DFT results

## OH-terminated amorphous SiO2 (4.1 OH nm⁻²), tetraisopropoxohafnium adsorbed on a full inhibitor layer of bis(dimethylamino)dimethylsilane (bound by SiMe2(NMe2)2 + H* → SiC4H12N* + C2H7N; 2.1 per nm²), less one molecule per cell,, simulation cell cross-section 1.45 nm²
r2SCAN+rVV10 results
remark: not checked against measurements; crowded by its periodic images; one patch of a glass that a learned potential made; the reference layer relaxed to a lower form; the slab has a lower form
molecular adsorption energy (negative if bound): -1.13 eV

## OH-terminated amorphous Al2O3 (7.2 OH nm⁻²), tetrakis(dimethylamido)hafnium adsorbed on a full inhibitor layer of bis(dimethylamino)dimethylsilane (bound by SiMe2(NMe2)2 + H* → SiC4H12N* + C2H7N; 1.8 per nm²), less one molecule per cell,, simulation cell cross-section 1.11 nm²
optB88-vdW//r2SCAN+rVV10 results
remark: not checked against measurements; crowded by its periodic images; one patch of a glass that a learned potential made; the slab has a lower form
molecular adsorption energy (negative if bound): -1.71 eV

## clean (110) facet of W, methanethiol adsorbed, simulation cell cross-section 1.13 nm²
RPBE//r2SCAN+rVV10 results
remark: not checked against measurements
molecular adsorption energy (negative if bound): -0.89 eV

## amorphous Si3N4 surface with 4.3 NH2 nm⁻² and 4.3 NH nm⁻², trichloro(cyclopentadienyl)hafnium adsorbed on a full inhibitor layer of acetylacetone (enol) (bound by Hacac + NH2* → C5H7O2* + NH3; 3.4 per nm²), less one molecule per cell,, simulation cell cross-section 1.16 nm²
r2SCAN+rVV10 results
remark: not checked against measurements; one patch of a glass that a learned potential made; the slab has a lower form
molecular adsorption energy (negative if bound): -1.04 eV